Cu2O3 (dicopper trioxide) (R-3c) by r²SCAN → maximum magnetic moment on an individual atom 0.83 μ_B, magnetisation μ0M 0.00 T, FM stabilisation energy against the most favourable competing order -132.7 meV per magnetic atom
Sr2CoSe4 (Pc) by r²SCAN → maximum magnetic moment on an individual atom 2.28 μ_B, magnetisation μ0M 0.01 T, absolute DOS spin polarization at EF 22 %, FM stabilisation energy against the most favourable competing order -38 meV per magnetic atom
TiHfSe3 (P-1) by r2SCAN+rVV10 → maximum magnetic moment on an individual atom 0.97 μ_B, magnetisation μ0M 0.00 T, absolute DOS spin polarization at EF 0.00 %, FM stabilisation energy against the most favourable competing order -36 meV per magnetic atom
V2Mg5Cu2O12 (C2/m) by HSE → maximum magnetic moment on an individual atom 0.69 μ_B, magnetisation μ0M 0.00 T, FM stabilisation energy against the most favourable competing order -113 meV per magnetic atom
MnCoYF7 (P21/c) by r2SCAN+U → maximum magnetic moment on an individual atom 4.25 μ_B, magnetisation μ0M 0.00 T, FM stabilisation energy against the most favourable competing order -15 meV per magnetic atom
HfMn3Co3Ni (R-3m) by r²SCAN → maximum magnetic moment on an individual atom 3.49 μ_B, magnetisation μ0M 1.60 T, absolute DOS spin polarization at EF 63 %, FM stabilisation energy against the most favourable competing order 125 meV per magnetic atom
Fe2Ru3Si (P-3m1) by r²SCAN → maximum magnetic moment on an individual atom 3.21 μ_B, magnetisation μ0M 0.00 T, absolute DOS spin polarization at EF 0.00 %, FM stabilisation energy against the most favourable competing order -60 meV per magnetic atom
ReCrF7 (C2221) by r2SCAN+U+rVV10 → maximum magnetic moment on an individual atom 2.44 μ_B, magnetisation μ0M 0.00 T, FM stabilisation energy against the most favourable competing order -15.3 meV per magnetic atom
Ru6BaO12 (I4/m) by r²SCAN → maximum magnetic moment on an individual atom 0.75 μ_B, magnetisation μ0M 0.00 T, absolute DOS spin polarization at EF 0.00 %
NiBi2S5 (R-3m) by r2SCAN+rVV10 → maximum magnetic moment on an individual atom 0.42 μ_B, magnetisation μ0M 0.00 T, absolute DOS spin polarization at EF 85 %, FM stabilisation energy against the most favourable competing order 6 meV per magnetic atom
VCrLiSe4 (Imma) by r2SCAN+rVV10 → maximum magnetic moment on an individual atom 2.92 μ_B, magnetisation μ0M 0.33 T, absolute DOS spin polarization at EF 81 %, FM stabilisation energy against the most favourable competing order 37 meV per magnetic atom
Nb2Ti3Sb (P-3c1) by r²SCAN → maximum magnetic moment on an individual atom 0.36 μ_B, magnetisation μ0M 0.13 T, absolute DOS spin polarization at EF 3 %, FM stabilisation energy against the most favourable competing order 9 meV per magnetic atom
Li11MgFe12Se12S12 (P1) by r2SCAN+rVV10 → maximum magnetic moment on an individual atom 3.46 μ_B, magnetisation μ0M 0.01 T, absolute DOS spin polarization at EF 56 %, FM stabilisation energy against the most favourable competing order -406 meV per magnetic atom
MnMoSb2 (P-3m1) by r2SCAN+rVV10 (remark: the magnetic order is undecided) → maximum magnetic moment on an individual atom 3.97 μ_B, magnetisation μ0M 0.00 T, absolute DOS spin polarization at EF 0.00 %, FM stabilisation energy against the most favourable competing order -3 meV per magnetic atom
SnCr2BaS5 (P-1) by r²SCAN (remark: the magnetic order is undecided) → maximum magnetic moment on an individual atom 2.80 μ_B, magnetisation μ0M 0.16 T, FM stabilisation energy against the most favourable competing order -2 meV per magnetic atom
Al2FeBr8 (C2/m) by r2SCAN+U+rVV10 → maximum magnetic moment on an individual atom 3.65 μ_B, magnetisation μ0M 0.00 T, FM stabilisation energy against the most favourable competing order -1 meV per magnetic atom